Calculated properties

Task: estimate the Boltzmann equation in the hybrid HSE06 result for GaP (gallium(III) phosphide).
Answer: HSE06 BTE fraction of phonon thermal conductivity arising from intermode tunneling at 300 K 0.38 %, κL,max/κL,min at 300 K (HSE06, BTE) 1.00, lattice thermal conductivity along the least conductive direction at 300 K (BTE, HSE06) 106.38 W m-1 K-1, avg. phonon linewidth/frequency (300 K, BTE, HSE06) 0.56 % and average lattice thermal conductivity at 300 K (HSE06) 106.38 W m-1 K-1
As measured, it has a thermal conductivity of 110 W/(m K) (300 K).

Q: What does r²SCAN give for CaMgAl (space group Cmcm)?
A: The bulk modulus B0 is 43 GPa.

Q: What does r²SCAN give for Mn5B3 (space group I4/mcm)?
A: The highest magnetic moment on any atom is 2.22 μB, the Js is 1.38 T, the spin polarization ratio at the Fermi energy (absolute value) is 35 % and the energy gain of the FM state over the most stable alternative spin configuration is 59 meV per magnetic atom.

Task: estimate the r2SCAN+rVV10, from the optical spectrum result for SrLaTe2 (space group R-3m).
Answer: free-carrier plasma energy 3.56 eV

Task: estimate the r²SCAN result for Sc5NbRu6 (space group Immm).
Answer: ρ 7.91 g/cm³, decomposition energy ΔEd (compound minus competing phases) -4 meV/atom, cohesive energy of the solid 5.96 eV/atom and DOS at the Fermi level 0.56 per eV per atom

Task: estimate the r2SCAN+rVV10 result for RuAgSn4 (space group I4/mcm).
Answer: formation energy -0.08 eV/atom

Q: What does r²SCAN give for CaAl2P2 (space group P6_3/mmc)?
A: The modulus of rigidity (G) is 52 GPa and the elastic modulus (E) is 126 GPa.

Task: estimate the Boltzmann equation in r2SCAN result for LuInO3 (space group Ibca) (temperature: 300).
Answer: orientationally averaged κ_lat at 300 K from r2SCAN 10.39 W m-1 K-1, smallest principal value of the lattice thermal conductivity tensor at 300 K from the Boltzmann transport equation with r²SCAN 9.74 W m-1 K-1, κL anisotropy (max/min) at 300 K from the r²SCAN phonon BTE 1.13, ⟨Γ/ω⟩ (phonon BTE, r2SCAN, 300 K) 1.74 % and Wigner coherence term as a fraction of the total lattice thermal conductivity at 300 K (r2SCAN, Boltzmann transport) 6.23 %

Q: What does r²SCAN give for the (100) surface of SrDy2O4 (space group Fd-3m) (remark: may be polar)?
A: The surface formation energy is 1.52 J/m².

Q: What does r²SCAN give for rock-salt yttrium bismuthide (space group Fm-3m)?
A: The cell volume per atom is 31.6 A^3/atom.

Q: What does r²SCAN give for the Ta2Fe3Ge(10-14) surface (space group R-3m)?
A: The surface formation energy is 2.67 J/m².

Q: What does r²SCAN give for Ba3Ni2O6 (space group I4/mmm) (remark: the magnetic order is undecided)?
A: The highest magnetic moment on any atom is 0.92 μB, the Js is 0.00 T, the spin polarization ratio at the Fermi energy (absolute value) is 0.00 % and the energy gain of the FM state over the most stable alternative spin configuration is -3 meV per magnetic atom.